crystal & space group & case & functional & result \\
\hline
Zr3Mo3N4 & R32 & W substituting for Zr, 1 in 12 & OFR2 & near-Fermi-level density of states (DOS, window half-width ≈ 0.4 eV) 0.541 states/eV per atom \\
Y$_6$SiS$_5$ & C2/m, no. 12 & Bi substitutional on Y (Bi$_{Y}$) (site 1 of 2), 1 of 18 replaced & r2SCAN & near-Fermi-level density of states (DOS, window half-width ≈ 0.4 eV) 0.328 states/eV per atom \\
Ti5Al2C2N & R-3m & - & SOGGA & near-Fermi-level density of states (DOS, window half-width ≈ 0.4 eV) 0.391 states/eV per atom \\
Ti5In2 & C2/m & - & r2SCAN+D3(BJ)+SOC & near-Fermi-level density of states (DOS, window half-width ≈ 0.4 eV) 1.028 states/eV per atom \\
TiNb$_7$Al$_4$C$_4$ & P3m1, no. 156 & Mo substitutional on Nb (Mo$_{Nb}$) (site 3 of 7), 3.57% Mo substitution & r2SCAN & near-Fermi-level density of states (DOS, window half-width ≈ 0.4 eV) 0.352 states/eV per atom \\
SrPtZn & Pnma & Cd substituting for Zn, 12.5% Cd & r2SCAN & near-Fermi-level density of states (DOS, window half-width ≈ 0.4 eV) 0.316 states/eV per atom \\
Hf2Ge & I4/mcm & Sc substituting for Hf, 1 in 16 & HSE06 & near-Fermi-level density of states (DOS, window half-width ≈ 0.4 eV) 0.342 states/eV per atom \\
HfIrCu$_4$ & F-43m, no. 216 & Co substitutional on Ir (Co$_{Ir}$), 1 of 4 replaced & r2SCAN & near-Fermi-level density of states (DOS, window half-width ≈ 0.4 eV) 0.566 states/eV per atom; spin polarisation of the electronic states near the Fermi level -5.48 %; total magnetic moment per cell 1.606 μB; largest local spin magnetic moment μ$_{spin}$ 1.831 μB \\
ZrNi$_4$In & F-43m, no. 216 & Au substitutional on Ni (Au$_{Ni}$), 1 of 16 replaced & SOGGA & near-Fermi-level density of states (DOS, window half-width ≈ 0.4 eV) 0.829 states/eV per atom \\
Ba$_5$As$_2$ & P-1, no. 2 & neutral As vacancy (V$_{As}$), 28 atoms/cell & vdW-DF3-opt2 & near-Fermi-level density of states (DOS, window half-width ≈ 0.4 eV) 1.075 states/eV per atom \\
Pt$_2$NiCuAl$_6$ & P3m1, no. 156 & - & BEEF-vdW & near-Fermi-level density of states (DOS, window half-width ≈ 0.4 eV) 0.212 states/eV per atom \\
Ca2LaN2 & R-3m & neutral Ca vacancy, 35-atom cell & r2SCAN+D3(BJ) & near-Fermi-level density of states (DOS, window half-width ≈ 0.4 eV) 0.172 states/eV per atom \\
Ca$_5$Cu$_2$Cd & Fmmm, no. 69 & La substitutional on Ca (La$_{Ca}$) (9-fold site), 1 of 20 replaced & PBEsol & near-Fermi-level density of states (DOS, window half-width ≈ 0.4 eV) 0.775 states/eV per atom \\
VCo$_3$Si$_5$ & I-4m2, no. 119 & Ni substitutional on Co (Ni$_{Co}$) (next to 8 Si), 1 of 12 replaced & r2SCAN+rVV10 & near-Fermi-level density of states (DOS, window half-width ≈ 0.4 eV) 0.310 states/eV per atom \\
Fe$_4$Pt$_5$Ni & P4/mmm, no. 123 & - & HSEsol & near-Fermi-level density of states (DOS, window half-width ≈ 0.4 eV) 0.423 states/eV per atom; spin polarisation of the electronic states near the Fermi level -49.91 %; largest local spin magnetic moment μ$_{spin}$ 3.479 μB \\
Ba$_4$Au$_3$Al & Pmm2, no. 25 & neutral O interstitial defect (O$_{i}$), 32 atoms/cell & r2SCAN & near-Fermi-level density of states (DOS, window half-width ≈ 0.4 eV) 0.714 states/eV per atom \\